Calculated properties

amorphous InGaZnO4, O atom (bonded to 2 In and 2 Ga; 3.12 Å from the defect) at an O vacancy holding one H (charge -1; as H on metal; the missing O was bonded to 2 In, 1 Ga and 1 Zn; nearest metals In at 2.1 Å, Ga at 2.1 Å, Zn at 2.2 Å, In at 2.3 Å and Zn at 3.3 Å) by LAK on r2SCAN geometries (remark: such values missed their lab check; a learned potential made the glass; it may ionize in a larger cell; metals trap two of the electrons, and in HSE06 such forms are almost never as stable as charge +1) -> ¹⁷O NMR quadrupolar coupling parameter C_Q -2.80 MHz